Calculated properties

[rev-vdW-DF2//r²SCAN+rVV10] HCl adsorption on clean Ia-3 Y2O3(111), undissociated, 0.52 molecules/nm² (remark: not checked against measurements; at best metastable, as a reacted form is lower in r2SCAN+rVV10): adsorption energy (negative if bound) = -0.37 eV
[RPBE-D3//r²SCAN+rVV10] CO/hydroxylated β-Ga2O3(010) with terminal and bridging OH coverages of 5.8 and 5.8 nm⁻² respectively, undissociated, 0.73 molecules/nm² (remark: not checked against measurements): adsorption energy (negative if bound) = -0.17 eV
[RPBE-D3//r²SCAN+rVV10] atomic F adsorbed on chlorinated rutile TiO2(110), with 2.6 terminal Cl and 2.6 bridging Cl per nm², coverage 0.87 per nm² (remark: not checked against measurements; depends on the slab's thickness; a bond of the surface opens): adsorption energy (negative if bound) = -2.99 eV, E(adsorbate/surface) − E(surface) − ½E(F2) = -2.01 eV
[RPBE-D3//r²SCAN+rVV10] CH2 on β-Si3N4(0001) with surface coverages of 6.0 NH2/nm² and 6.0 NH/nm², undissociated, 0.67 molecules/nm² (remark: not checked against measurements; at best metastable, as a reacted form is lower in r2SCAN+rVV10): adsorption energy (negative if bound) = -1.79 eV
[r²SCAN+rVV10] SiMe3(NEt2) adsorbed on bare monoclinic WO3(001), undissociated, 0.92 molecules/nm² (remark: not checked against measurements; the gap nearly closes, so it's sensitive to the cell and method; at best metastable, as a reacted form is lower in r2SCAN+rVV10): adsorption energy (negative if bound) = -1.07 eV
[RPBE-D3//r²SCAN+rVV10] Hf(NMe2)4 adsorbed on hydroxylated rutile SnO2(110), with 4.7 terminal OH and 4.7 bridging OH per nm², coverage 0.78 per nm², intact (remark: not checked against measurements; the gap nearly closes, so it's sensitive to the cell and method; depends on the slab's thickness; at best metastable, as a reacted form is lower in r2SCAN+rVV10): adsorption energy (negative if bound) = -1.10 eV
[RPBE-D3//r²SCAN+rVV10] C2H4/a-Al2O3 (7.2 F nm⁻²), undissociated, 0.90 molecules/nm² (remark: not checked against measurements; one small patch, and a learned potential made the glass; the surface is metastable, as it has a lower form): adsorption energy (negative if bound) = -0.69 eV
[r²SCAN+rVV10//rev-vdW-DF2] O2 on the (111) surface of rhodium precovered with 6.0 CO species per nm², simulation cell of 1.01 nm² in the surface plane (remark: the same calculation in rev-vdW-DF2 missed its lab check on clean surfaces; the slab's lower magnetic state isn't used): adsorption energy E_ads (negative = bound) = -1.50 eV
[r²SCAN+rVV10//rev-vdW-DF2] ZrF4 adsorbed on Si-terminated ZrSi2(021) (axes c < a < b) (remark: the same calculation in rev-vdW-DF2 missed its lab check): adsorption energy E_ads (negative = bound) = -1.50 eV, formation energy, ΔE_form, using solid Zr, HF gas and H2 gas as references = -8.11 eV
[r²SCAN+rVV10] HF/a-HfO2 (6.7 F nm⁻²), undissociated, 0.84 molecules/nm² (remark: not checked against measurements; one small patch, and a learned potential made the glass; the surface is metastable, as it has a lower form; at best metastable, as a reacted form is lower in r2SCAN+rVV10; a bond of the surface opens): adsorption energy (negative if bound) = -1.16 eV
[HSE06-D3//r²SCAN+rVV10] InMe3 adsorbed on α-cristobalite SiO2(101) with 2.4 OSiMe3 and 2.4 OH per nm², undissociated, 0.61 molecules/nm² (remark: not checked against measurements; distant slab atoms move, so it may depend on the cell's size; one of several forms of this termination): adsorption energy (negative if bound) = -0.69 eV
[ωB97M-V//r²SCAN+rVV10] Sn(NMe2)4 adsorbed on amorphous InGaZnO4 with 6.9 OH per nm², undissociated, 0.86 molecules/nm² (remark: not checked against measurements; one small patch, and a learned potential made the glass; the surface is metastable, as it has a lower form; at best metastable, as a reacted form is lower in r2SCAN+rVV10): adsorption energy (negative if bound) = -2.41 eV
[RPBE//rev-vdW-DF2] CH3I adsorbed on RhAl(110) exposing both Al and Rh atoms (remark: the same calculation in rev-vdW-DF2 missed its lab check): adsorption energy E_ads (negative = bound) = -0.28 eV, formation energy (gas-phase references: CH4, HI, H2) = 0.46 eV
[RPA+rSE@PBEsol//r²SCAN+rVV10] EtOH adsorbed on Si(100)-(2×1), with one H on each dimer atom, undissociated, 0.85 molecules/nm² (remark: not checked against measurements): adsorption energy (negative if bound) = -0.35 eV
[rev-vdW-DF2] MgCp2 adsorbed on bare Ru(0001), undissociated, 0.99 molecules/nm² (remark: the same calculation in r2SCAN+rVV10 missed its lab check; partly dissociated, with a bond stretched by over 18%): adsorption energy (negative if bound) = -2.58 eV
[r²SCAN+rVV10] HCl adsorbed on GaN(0001), with NH2 on three in four of the top Ga atoms and NH3 on the rest, coverage 0.95 per nm², intact (remark: not checked against measurements; the slab has an unscreened polarization field; at best metastable, as a reacted form is lower in r2SCAN+rVV10): adsorption energy (negative if bound) = -0.16 eV
[optB88-vdW//rev-vdW-DF2] AlH2(CH3O) adsorbed on Al-terminated Al3Ta(110) (remark: the same calculation in rev-vdW-DF2 missed its lab check): adsorption energy E_ads (negative = bound) = -2.46 eV, ΔE_f [Al(s), CH4(g), H2O(g), H2(g) reference] = -1.46 eV
[RPBE//rev-vdW-DF2] Al(CH3)BrCl adsorbed on Al3Sc(111) exposing both Al and Sc atoms (remark: the same calculation in rev-vdW-DF2 missed its lab check; some starts fell apart, so it may be short-lived): adsorption energy E_ads (negative = bound) = -0.91 eV, E_form (ref. Al(s), HBr(g), CH4(g), HCl(g), H2(g)) = -2.33 eV
[rev-vdW-DF2] Ni(tmeda)Cl2 adsorbed on Ni/Si-terminated NiSi(010) (axes b < a < c), tmeda: tetramethylethylenediamine (remark: this method missed its lab check; some starts fell apart, so it may be short-lived): adsorption energy E_ads (negative = bound) = -2.97 eV, E_form (ref. Ni(s), CH4(g), NH3(g), HCl(g), H2(g)) = 2.13 eV
[HSE06-D3//r²SCAN+rVV10] BuNH2 adsorbed on diamond(100)-(2×1), with one H on each dimer atom, coverage 0.99 per nm², intact (remark: not checked against measurements): adsorption energy (negative if bound) = -0.43 eV
[rev-vdW-DF2//r²SCAN+rVV10] HF adsorbed on AlN(10-10), with one F on each top Al and one H on each top N, undissociated, 1.08 molecules/nm² (remark: not checked against measurements): adsorption energy (negative if bound) = -0.45 eV
[RPBE//rev-vdW-DF2] O2 adsorbed on TiN(100) exposing both N and Ti atoms (remark: the same calculation in rev-vdW-DF2 missed its lab check): adsorption energy E_ads (negative = bound) = -2.40 eV, formation energy with H2O(g) and H2(g) as reference states = 2.32 eV
[RPBE] atomic Cl adsorbed on clean Mo(110), θ = 0.89 nm⁻² (remark: the same calculation in r2SCAN+rVV10 missed its lab check): adsorption energy (negative if bound) = -3.87 eV, E(adsorbate/surface) − E(surface) − ½E(Cl2) = -2.58 eV
[optB88-vdW//rev-vdW-DF2] CpH adsorbed on Al-terminated γ-TiAl(110) (remark: the same calculation in rev-vdW-DF2 missed its lab check): adsorption energy E_ads (negative = bound) = -0.69 eV, formation energy with CH4(g) and H2(g) as reference states = 5.29 eV